Simulation summary

Q: What does HSE06 give for AcCuOTe in P4/nmm, no. 129?
A: The ΔE_f is -2.07 eV per atom.

Task: estimate the r2SCAN result for Mo3Nb3Pt2 in R32, no. 155.
Answer: ΔE_f -0.30 eV per atom

Task: estimate the HSE06 result for nickel monosilicide in Immm, no. 71 (remark: doubtful: it relaxed to a cell whose proportions differ from the given one's by over 8%).
Answer: ΔE_f -0.36 eV per atom
When NiSi (Pnma) is measured, the formation enthalpy is -20.6 kcal/mol, or -0.447 eV/atom (298 K).

Task: estimate the vdW-DF2 result for Ge13C in I-4m2, no. 119.
Answer: ΔE_f 0.20 eV per atom

Q: What does AM05 give for CoSn4 in Ccce, no. 68?
A: The ΔE_f is -0.12 eV per atom.

Task: estimate the optB86b-vdW result for Ti2PtCuAl4 in Amm2, no. 38 (remark: doubtful: it includes the strain energy of another functional's geometry).
Answer: ΔE_f -0.51 eV per atom

Q: What does PBEsol give for Au4Ca4BiSb3 in P-43m?
A: The ΔE_f is -0.81 eV per atom.

Task: estimate the optPBE-vdW result for FeSn4 in I4/mmm, no. 139.
Answer: ΔE_f 0.09 eV per atom

Task: estimate the r2SCAN+rVV10 result for Ag2CaSnSe4 in I-42m, no. 121.
Answer: ΔE_f -0.71 eV per atom

Task: estimate the r2SCAN+SOC result for In2B2P3Sb in R3m, no. 160.
Answer: ΔE_f 0.05 eV per atom

Task: estimate the PBEsol result for ZrPdCu4 in F-43m, no. 216.
Answer: ΔE_f -0.35 eV per atom

Task: estimate the PET-OMat-S (machine-learned potential) result for ZrTaFeAl3 in R3m, no. 160.
Answer: ΔE_f -0.38 eV per atom

Q: What does PET-OMat-S (machine-learned potential) give for Zr3FeRh2 in P4/mmm, no. 123?
A: The ΔE_f is -0.58 eV per atom.

Task: estimate the PBEsol result for Ba2MgAl2O6 in R-3m, no. 166.
Answer: ΔE_f -2.67 eV per atom

Task: estimate the PET-MAD-S 1.6 (machine-learned potential) result for Cu2CdGeSe2Te2 in Fmm2, no. 42.
Answer: ΔE_f -0.31 eV per atom

Task: estimate the PBEsol result for ScZrGa in I4mm, no. 107.
Answer: ΔE_f -0.42 eV per atom

Q: What does optB88-vdW give for TaWTi2Si4 in Pmm2, no. 25 (remark: doubtful: it includes the strain energy of another functional's geometry)?
A: The ΔE_f is -0.20 eV per atom.

Task: estimate the rVV10 result for Mg3PtAl3Si2 in P-62m, no. 189.
Answer: ΔE_f -0.35 eV per atom

Task: estimate the r2SCAN+D3(BJ) result for Li2CdSiSe4 in I-4.
Answer: ΔE_f -0.96 eV per atom

Task: estimate the vdW-DF-C09 result for Ag2FeVS4 in Amm2, no. 38 (remark: not the ground state; doubtful: it includes the strain energy of another functional's geometry).
Answer: ΔE_f -0.42 eV per atom

Q: What does HSE06 give for MgRhAgGa in F-43m, no. 216?
A: The ΔE_f is -0.44 eV per atom.

Task: estimate the HSE06 result for indium orthoarsenate in Cmmm, no. 65 (remark: doubtful: it includes the strain energy of another functional's geometry).
Answer: ΔE_f -1.34 eV per atom
In experiments on InAsO4 (phase not stated), the formation enthalpy is -233.8 kcal/mol (298 K).

Q: What does r2SCAN give for LaInF6 in R-3, no. 148?
A: The ΔE_f is -3.56 eV per atom.

Q: What does PET-OMat-S (machine-learned potential) give for Mn3Pt2 in P4/mmm, no. 123 (remark: not the ground state)?
A: The ΔE_f is -0.27 eV per atom.

Task: estimate the PBEsol result for AuBiW2O8 in I-4, no. 82.
Answer: ΔE_f -1.60 eV per atom

Q: What does PET-OMat-S (machine-learned potential) give for CaAuNiGe2 in I-4m2?
A: The ΔE_f is -0.43 eV per atom.

Q: What does RPA@r2SCAN give for RuRhP in F-43m, no. 216?
A: The ΔE_f is -0.47 eV per atom.

Q: What does PBEsol give for BaB2SiS6 in P1, no. 1?
A: The ΔE_f is -0.96 eV per atom.

Q: What does PBEsol give for Y3ScAs3S in Amm2, no. 38?
A: The ΔE_f is -1.70 eV per atom.

Task: estimate the PET-MAD-S 1.6 (machine-learned potential) result for AgRb2GaF6 in P-3m1, no. 164.
Answer: ΔE_f -2.65 eV per atom

Task: estimate the r2SCAN result for Pb2SiGe3 in Imm2, no. 44.
Answer: ΔE_f 0.22 eV per atom

Q: What does LDA give for ZrTi3Ge2 in I4mm?
A: The ΔE_f is -0.73 eV per atom.